a (001) superlattice of rutile TiO2 and ZrO2, 3 and 1 cation planes in turn, stress-free, space group Imma, the ideal rutile cell's axes a ≤ b by PBEsol on r2SCAN+rVV10 geometries (remark: this method missed its lab check) -> electronic contribution to the permittivity along a 6.34, clamped-ion permittivity along the b axis 6.34, high-frequency relative permittivity parallel to the c axis 7.46
(001) MgO/BeO superlattice in the rock-salt structure, 5 and 1 cation planes in turn, stress-free, space group Pmc21, pseudocubic axes a ≤ b by DFT-LDA (remark: the same calculation in PBEsol on the r2SCAN+rVV10 structure missed its lab check; functionals give different space groups) -> electronic contribution to the permittivity along a 3.13, clamped-ion permittivity along the b axis 3.13, high-frequency relative permittivity parallel to the c axis 3.17
perovskite SrTiO3 with 1 Bi for Sr and 1 Li for Sr in 4 formula units, lowest arrangement found, stress-free, space group Pm, pseudocubic axes a ≤ b ≤ c by PBEsol on r2SCAN+rVV10 geometries (remark: this method missed its lab check) -> electronic contribution to the permittivity along a 6.16, clamped-ion permittivity along the b axis 6.11, high-frequency relative permittivity parallel to the c axis 5.73
perovskite (SrTiO3)_4 containing 1 Sr-site La and 1 Ti-site Al, lowest in energy of the configurations sampled, (001) film biaxially strained by -3%, P2 structure, pseudocubic setting a ≤ b by DFT (PBEsol) (remark: the same calculation in PBEsol on the r2SCAN+rVV10 structure missed its lab check; for one orientation of the dopants) -> electronic contribution to the permittivity along a 5.68, clamped-ion permittivity along the b axis 5.81, high-frequency relative permittivity parallel to the c axis 5.61
rutile TiO2 with 2 Ti replaced by Sc and 1 oxygen vacancy in a supercell of 8 formula units, most energetically favorable configuration examined, (101) film epitaxially constrained to the MoO2 lattice, symmetry P1, ideal rutile parent-cell axes by DFT-LDA (remark: the same calculation in PBEsol on the r2SCAN+rVV10 structure missed its lab check) -> electronic contribution to the permittivity along a 5.55, clamped-ion permittivity along the b axis 5.82, high-frequency relative permittivity parallel to the c axis 6.49
(Sc, F) co-doped rutile TiO2 with 1 Sc replacing Ti and 1 F replacing O in 16 formula units, lowest in energy of the arrangements tried, relaxed to σij = 0, Cm space group, indexed on the ideal rutile cell with a ≤ b by DFT (PBEsol) (remark: the same calculation in PBEsol on the r2SCAN+rVV10 structure missed its lab check) -> electronic contribution to the permittivity along a 6.85, clamped-ion permittivity along the b axis 6.85, high-frequency relative permittivity parallel to the c axis 8.19
(Ta, N) co-doped rutile TiO2 with 1 Ta replacing Ti and 1 N replacing O in 8 formula units, lowest in energy of the arrangements tried, relaxed to σij = 0, Cm space group, indexed on the ideal rutile cell with a ≤ b by PBEsol on r2SCAN+rVV10 geometries (remark: this method missed its lab check) -> electronic contribution to the permittivity along a 7.36, clamped-ion permittivity along the b axis 7.36, high-frequency relative permittivity parallel to the c axis 8.55
perovskite KNbO3, (001) film at +3% biaxial strain, space group Amm2, pseudocubic axes a ≤ b by DFT (PBEsol) (remark: the same calculation in PBEsol on the r2SCAN+rVV10 structure missed its lab check) -> electronic contribution to the permittivity along a 4.77, clamped-ion permittivity along the b axis 4.77, high-frequency relative permittivity parallel to the c axis 5.57
rutile TiO2, (110) film at +2% biaxial strain, space group Ima2, the ideal rutile cell's axes a ≤ b by DFT-LDA (remark: the same calculation in PBEsol on the r2SCAN+rVV10 structure missed its lab check) -> electronic contribution to the permittivity along a 7.14, clamped-ion permittivity along the b axis 7.14, high-frequency relative permittivity parallel to the c axis 8.65
(Be, Sb) co-doped rutile TiO2 with 1 Be and 2 Sb on Ti sites in 8 formula units, most stable configuration found, cell and ions fully relaxed, P1 symmetry, ideal rutile axes (a ≤ b) by DFT (PBEsol) (remark: the same calculation in PBEsol on the r2SCAN+rVV10 structure missed its lab check; the rutile cell is partly reconstructed) -> electronic contribution to the permittivity along a 5.49, clamped-ion permittivity along the b axis 5.58, high-frequency relative permittivity parallel to the c axis 6.14
LaScO3 crystallized in a perovskite lattice, coherently strained (001) film, biaxial ε∥ = +3%, P21/m symmetry, referred to pseudocubic axes with b ≥ a by DFT (PBEsol) (remark: the same calculation in PBEsol on the r2SCAN+rVV10 structure missed its lab check) -> electronic contribution to the permittivity along a 5.10, clamped-ion permittivity along the b axis 4.93, high-frequency relative permittivity parallel to the c axis 5.12
(Al, Ta) co-doped rutile TiO2 with 1 Al and 1 Ta on Ti sites in 8 formula units, film orientation: (001), biaxial strain: +2%, space group: Cm, configuration: lowest in energy found, axes: ideal rutile cell with a ≤ b by PBEsol on r2SCAN+rVV10 geometries (remark: this method missed its lab check) -> electronic contribution to the permittivity along a 6.18, clamped-ion permittivity along the b axis 6.18, high-frequency relative permittivity parallel to the c axis 7.43
SrSnO3 crystallized in a perovskite lattice, (001) film, biaxial ε∥ = +2%, SG Pnma, pc axes a ≤ b by DFT (PBEsol) (remark: the same calculation in PBEsol on the r2SCAN+rVV10 structure missed its lab check) -> electronic contribution to the permittivity along a 4.65, clamped-ion permittivity along the b axis 4.65, high-frequency relative permittivity parallel to the c axis 4.55
a (111) superlattice of perovskite SrTiO3 and SrSnO3, 2 and 2 cation planes in turn, stress-free, space group Pc, pseudocubic axes a ≤ b ≤ c by DFT-LDA (remark: the same calculation in PBEsol on the r2SCAN+rVV10 structure missed its lab check) -> electronic contribution to the permittivity along a 5.05, clamped-ion permittivity along the b axis 5.09, high-frequency relative permittivity parallel to the c axis 5.09
rutile TiO2 with 2 Ti replaced by Sc and 1 oxygen vacancy in a supercell of 8 formula units, most energetically favorable configuration examined, (101) film epitaxially constrained to the SnO2 lattice, symmetry P1, ideal rutile parent-cell axes by PBEsol on r2SCAN+rVV10 geometries (remark: this method missed its lab check) -> electronic contribution to the permittivity along a 5.62, clamped-ion permittivity along the b axis 5.65, high-frequency relative permittivity parallel to the c axis 6.40
SrTiO3/LaScO3 superlattice (perovskite structure, (110) orientation), repeat unit of 1 then 1 cation layers, unstressed, symmetry P21, pseudocubic cell with b ≥ a by DFT-LDA (remark: the same calculation in PBEsol on the r2SCAN+rVV10 structure missed its lab check) -> electronic contribution to the permittivity along a 5.38, clamped-ion permittivity along the b axis 5.50, high-frequency relative permittivity parallel to the c axis 5.38
SrTiO3 perovskite with 2 La on Sr sites and 1 strontium vacancy per 4 f.u., lowest arrangement found, stress-free, space group Amm2, pseudocubic axes a ≤ b ≤ c by PBEsol on r2SCAN+rVV10 geometries (remark: this method missed its lab check) -> electronic contribution to the permittivity along a 6.41, clamped-ion permittivity along the b axis 6.39, high-frequency relative permittivity parallel to the c axis 6.32
rutile TiO2, (100) film clamped to the lattice of RuO2, space group Pnn2, the ideal rutile cell's axes by DFT (PBEsol) (remark: the same calculation in PBEsol on the r2SCAN+rVV10 structure missed its lab check) -> electronic contribution to the permittivity along a 7.41, clamped-ion permittivity along the b axis 7.18, high-frequency relative permittivity parallel to the c axis 7.61
RP-phase Ba3Ti2O7, (001) film coherently strained by -2% in plane, I4/mmm, undistorted RP cell frame with a ≤ b by PBEsol on r2SCAN+rVV10 geometries (remark: this method missed its lab check) -> electronic contribution to the permittivity along a 5.86, clamped-ion permittivity along the b axis 5.86, high-frequency relative permittivity parallel to the c axis 5.43
SrTiO3/CaZrO3 superlattice (perovskite structure, (111) orientation), 2 and 2 cation planes in turn, stress-free, space group R3, pseudocubic axes a ≤ b ≤ c by DFT (PBEsol) (remark: the same calculation in PBEsol on the r2SCAN+rVV10 structure missed its lab check) -> electronic contribution to the permittivity along a 5.13, clamped-ion permittivity along the b axis 5.14, high-frequency relative permittivity parallel to the c axis 5.13
perovskite SrTiO3 with 2 substitutional Nb_Ti and 1 V_Sr in 8 formula units, lowest-energy config. found, stress = 0, SG P2, pseudocubic a ≤ b ≤ c by PBEsol on r2SCAN+rVV10 geometries (remark: this method missed its lab check) -> electronic contribution to the permittivity along a 6.08, clamped-ion permittivity along the b axis 6.11, high-frequency relative permittivity parallel to the c axis 5.87
perovskite BaTiO3 with 7 Hf for Ti in 8 formula units, one quasi-random cell, stress-free, space group P4/m, pseudocubic axes a ≤ b ≤ c by DFT-LDA (remark: the same calculation in PBEsol on the r2SCAN+rVV10 structure missed its lab check; its symmetry isn't settled) -> electronic contribution to the permittivity along a 4.93, clamped-ion permittivity along the b axis 4.93, high-frequency relative permittivity parallel to the c axis 4.95
rutile TiO2 with 2 Y for Ti and 1 O vacancy in 8 formula units, lowest arrangement found, (101) film clamped to the lattice of RuO2, space group P1, the ideal rutile cell's axes by DFT-LDA (remark: the same calculation in PBEsol on the r2SCAN+rVV10 structure missed its lab check; the rutile cell is partly reconstructed) -> electronic contribution to the permittivity along a 5.83, clamped-ion permittivity along the b axis 5.78, high-frequency relative permittivity parallel to the c axis 6.16
RP-phase Sr3Ti2O7, (001) film coherently strained by +1% in plane, I4/mmm, undistorted RP cell frame with a ≤ b by PBEsol on r2SCAN+rVV10 geometries (remark: this method missed its lab check) -> electronic contribution to the permittivity along a 5.51, clamped-ion permittivity along the b axis 5.51, high-frequency relative permittivity parallel to the c axis 5.28
perovskite SrTiO3 with 1 Ga for Ti and 1 Nb for Ti in 4 formula units, lowest arrangement found, stress-free, space group P4, pseudocubic axes a ≤ b ≤ c by DFT (PBEsol) (remark: the same calculation in PBEsol on the r2SCAN+rVV10 structure missed its lab check) -> electronic contribution to the permittivity along a 5.52, clamped-ion permittivity along the b axis 5.52, high-frequency relative permittivity parallel to the c axis 5.50
perovskite cell of 8 SrTiO3 units with 2 of its titanium atoms replaced by tin, one quasi-random cell, stress-free, space group Cmc21, pseudocubic axes a ≤ b ≤ c by DFT-LDA (remark: the same calculation in PBEsol on the r2SCAN+rVV10 structure missed its lab check) -> electronic contribution to the permittivity along a 5.58, clamped-ion permittivity along the b axis 5.58, high-frequency relative permittivity parallel to the c axis 5.58
Ruddlesden-Popper Sr3Hf2O7, (001) film at 0% biaxial strain, space group Cmc21, the ideal Ruddlesden-Popper cell's axes a ≤ b by PBEsol on r2SCAN+rVV10 geometries (remark: this method missed its lab check) -> electronic contribution to the permittivity along a 4.22, clamped-ion permittivity along the b axis 4.22, high-frequency relative permittivity parallel to the c axis 4.20
rutile TiO2 with 2 Ti replaced by Al and 1 oxygen vacancy in a supercell of 16 formula units, min-energy config. found, (110) film, 50% of full strain to SnO2 lattice, SG Cm, ideal rutile axes, a ≤ b by DFT-LDA (remark: the same calculation in PBEsol on the r2SCAN+rVV10 structure missed its lab check; the rutile cell can't hold a distortion that may lower it; for one orientation of the dopants) -> electronic contribution to the permittivity along a 6.24, clamped-ion permittivity along the b axis 6.24, high-frequency relative permittivity parallel to the c axis 7.12
SrTiO3 crystallized in a perovskite lattice, (111) film clamped to the lattice of SrRuO3, space group Cc, pseudocubic axes a ≤ b ≤ c by r2SCAN+rVV10 (remark: not checked against measurements; from finite fields, so perhaps 2-3% low) -> electronic contribution to the permittivity along a 5.50, clamped-ion permittivity along the b axis 5.53, high-frequency relative permittivity parallel to the c axis 5.53
perovskite cell of 8 SrTiO3 units with 4 of its strontium atoms replaced by barium, monoclinic Cc, single special quasirandom structure at zero stress, pseudocubic axes a ≤ b ≤ c by PBEsol on r2SCAN+rVV10 geometries (remark: this method missed its lab check) -> electronic contribution to the permittivity along a 6.14, clamped-ion permittivity along the b axis 6.14, high-frequency relative permittivity parallel to the c axis 6.09
rutile TiO2 with 2 Ti replaced by La and 1 oxygen vacancy in a supercell of 8 formula units, (001) film at a biaxial strain of 0%, lowest-energy atomic arrangement found, space group P1, ideal rutile basis with a ≤ b by DFT (PBEsol) (remark: the same calculation in PBEsol on the r2SCAN+rVV10 structure missed its lab check; the rutile cell is partly reconstructed) -> electronic contribution to the permittivity along a 4.95, clamped-ion permittivity along the b axis 5.03, high-frequency relative permittivity parallel to the c axis 5.47
periodic stack of TiO2 and ZrO2 (001) layers sharing one rutile lattice, 5 and 1 cation planes in turn, stress-free, space group Cmcm, the ideal rutile cell's axes a ≤ b by DFT-LDA (remark: the same calculation in PBEsol on the r2SCAN+rVV10 structure missed its lab check; the rutile cell can't hold a distortion that may lower it) -> electronic contribution to the permittivity along a 6.84, clamped-ion permittivity along the b axis 6.84, high-frequency relative permittivity parallel to the c axis 8.01